Calculated properties

Task: estimate the r2SCAN meta-GGA result for lanthanum nickel aluminum nitride (LaNiAlN) (P4/nmm, #129).
Answer: worst-axis resistivity scaling figure of merit ρ_0 × λ 17.3 ×10⁻¹⁶ Ω m²